Simulation summary

Within HSE06 on r2SCAN geometries, an In atom (bonded to 6 O; 3.94 Å from the defect) at an O vacancy holding one H (charge -1; as H on metal; the missing O was bonded to 1 In and 3 Zn; nearest metals Zn at 1.9 Å, Zn at 2.0 Å, Zn at 2.1 Å, In at 2.6 Å and Zn at 3.1 Å) in amorphous In-Zn oxide (In:Zn = 1:5) (remark: such values missed their lab check, which had only other elements; a learned potential made the glass; metals trap two of the electrons, and in HSE06 such forms are almost never as stable as charge +1) is found to have a ¹¹⁵In NQCC (C_Q) of 213 MHz.
the aqueous reaction HF + SiH3(OH) → SiH2F(OH) + H2 (undissociated molecules at 1 mol/L in pure water, no explicit solvent) was studied in r2SCAN-D4/SMD//B3LYP-D4 (remark: checked against only a few measurements; the continuum hydrates HF too weakly), where its ΔG at 25 °C equals -124.3 kJ mol⁻¹.
Within HISS, a Ge3≡Ge• dangling bond near the GeO₂/Ge(001) interface (1.5 Å into the Ge from interface 2, total charge 0, reaction: Ge-H + HF → Ge-F + H2) (remark: one path at one site in one model; the reactants have a lower arrangement; not checked against measurements) is found to have an activation energy of the forward reaction of 1.93 eV and an energy of reaction (final minus initial state) of 0.13 eV.
Within harmonic transition-state theory on optB88-vdW//rev-vdW-DF2, the reaction Ir(EtCp)(chd)* → Ir(cyclo[CH2CHCHCHCHCH])(EtCp)* + H* on Ir(211) precovered with 1.6 (EtCp) per nm² (1.82 nm² cell, chd: 1,3-cyclohexadiene) (remark: the same calculation in rev-vdW-DF2 missed its lab check on clean surfaces' barriers; may be too fast, as any rise to the separated fragments isn't counted) is found to have a log10 γ (reaction probability per gas-phase collision with the surface, no blocking by the layer, 300 °C) of 0.0.
Within ωB97M-V/C-PCM//B3LYP-D4 with no outer waters, the reaction [Fe(C₂H₃N₃)(H₂O)₅]²⁺ + C₂H₃N₃ ⇌ [Fe(C₂H₃N₃)₂(H₂O)₄]²⁺ + H₂O in aqueous solution (ligand, in any protonation state: 1,2,4-triazole) (remark: the same calculation in ωB97M-V/SMD missed its lab check) is found to have a binding constant expressed as log10 K at 25 °C of 0.7.
gaseous Se(SiMe3)Cl (name: chloro(trimethylsilyl)selenium) was studied in binary-encounter-Bethe (BEB) theory on G0W0 levels//ωB97X-D3(BJ) (remark: not checked against measurements), where its electron energy at the ionization cross section maximum equals 65 eV.
Within HSE06 on r2SCAN geometries, a Ga atom (neighbours O at 1.84, 1.85, 1.90 and 1.92 Å; nearest metal Ga at 2.95 Å; 1.72 Å from the defect) at an O vacancy (charge +2; the missing O was bonded to 3 Ga; nearest metals Ga at 1.7 Å, Ga at 2.1 Å, Ga at 2.8 Å, Ga at 3.1 Å and Ga at 3.6 Å) in amorphous Ga2O3 (remark: such values missed their lab check; a learned potential made the glass; includes a lasting rearrangement of the glass) is found to have a ⁷¹Ga quadrupolar coupling constant C_Q of 17.9 MHz and an EFG tensor asymmetry of 0.73.
Within HSE06 on r2SCAN geometries, an In atom (bonded to 6 O; 2.74 Å from the defect) at interstitial H (charge +1; as a hydroxyl; nearest metals In at 2.7 Å, In at 2.7 Å, In at 2.7 Å, In at 3.2 Å and In at 3.2 Å) in a-In–Ga–Zn–O with cation ratio In:Ga:Zn = 10:1:1 (remark: such values missed their lab check, which had only other elements; a learned potential made the glass; the structure isn't a minimum in HSE06) is found to have a ¹¹⁵In NQCC (C_Q) of 319 MHz.
As on Si's site next to interstitial Cl in diamond cubic Si [Fd-3m] (net spin 1 μB at charge +1 and 0 μB at charge 0, in a metastable form at charge +1) was studied in DD-r2SCAN (remark: it has rearranged away from the named sites; one charge is never the lowest (negative U); such values missed their lab check), where its PL FWHM (0 K, electron capture, initial charge +1) equals 0.15 eV.
Within LAK on r2SCAN geometries, the nearest metal to an H on metal at an O vacancy holding two H (charge 0) in a-In–Ga–Zn–O with cation ratio In:Ga:Zn = 1:3:2 (remark: such values missed their lab check; a learned potential made the glass) is found to have an arithmetic mean of the unsigned ⁶⁷Zn quadrupole couplings C_Q (eQV_zz/h) at 4 such zinc sites of 20.8 MHz, a min abs(C_Q) of ⁶⁷Zn over 4 sites where the atom is Zn of 9.7 MHz, an upper end of the range of ⁶⁷Zn C_Q magnitudes across 4 sites occupied by zinc of 38.8 MHz and a 1σ dispersion in the magnitude of C_Q (e²qQ/h) for ⁶⁷Zn over 4 zinc sites of 13.1 MHz.
An O atom (bonded to 2 In and 1 Zn at 1.92 to 2.09 Å) in a-In–Ga–Zn–O with cation ratio In:Ga:Zn = 2:1:3 (defect-free, quenched sample 3) was studied in r2SCAN (remark: such values missed their lab check; a learned potential made the glass), where its ¹⁷O quadrupole coupling C_Q (eQV_zz/h) equals 4.95 MHz and its EFG tensor asymmetry equals 0.75.
gaseous ZrF3 (name: zirconium trifluoride) was studied in G0W0@ωB97X-D3(BJ)//ωB97X-D3(BJ) (remark: not checked against measurements), where its electron binding energy of occupied level 7, numbered downward from the highest with degenerate levels taken together equals 38.1 eV, its electron binding energy of occupied level 8, numbered downward from the highest with degenerate levels taken together equals 39.0 eV and its electron binding energy of occupied level 9, numbered downward from the highest with degenerate levels taken together equals 40.1 eV.
tetragonal (P42/nmc) ZrO2 with Ba on 6.25% of the cation sites and compensating vacancies on 3.12% of the O sites (clamped to the polar phase's (111) plane at 0% biaxial strain, in its own lowest orientation, one quasi-random Zr30Ba2O62 cell) was studied in HSE06 on r2SCAN+rVV10 geometries (remark: the same calculation in r2SCAN+rVV10 missed its lab check; the tetragonal cell is distorted, and is tetragonal only on average), where its relative energy (polar Pca2_1 film = 0) equals -15.3 meV per formula unit.
IM2 in H₃PO₄-assisted H2O cleavage of the Si–Ge bond of the SiGe model cluster SiH(OH)₂–GeH₃ in water (3 further explicit waters, etchant at 1 mol/L, associative path; at this point: with the bond broken and a new group on the center) was studied in B3LYP-D4/C-PCM, where its Si–Ge(leaving group) distance equals 4.385 Å.
Within r2SCAN, zirconium-site rhenium (Re(Zr)) in cubic ZrN [Fm3̄m] (rich limits set by the pure elements or spontaneous vacancies, ignoring other compounds) (remark: not checked against measurements) is found to have a solution energy of Re under Zr-rich conditions, relative to bulk Re of 4.58 eV and a solution energy of Re under N-rich conditions, relative to bulk Re of 2.37 eV.
gaseous NiF(acac) (name: (acetylacetonato)fluoronickel) was studied in G0W0@ωB97X-D3(BJ)//ωB97X-D3(BJ) (remark: not checked against measurements), where its electron binding energy of occupied level 25, numbered downward from the highest with degenerate levels taken together equals 14.8 eV, its electron binding energy of occupied level 26, numbered downward from the highest with degenerate levels taken together equals 15.2 eV, its electron binding energy of occupied level 27, numbered downward from the highest with degenerate levels taken together equals 15.3 eV, its electron binding energy of occupied level 28, numbered downward from the highest with degenerate levels taken together equals 15.5 eV, its electron binding energy of occupied level 29, numbered downward from the highest with degenerate levels taken together equals 15.5 eV and its electron binding energy of occupied level 30, numbered downward from the highest with degenerate levels taken together equals 15.8 eV.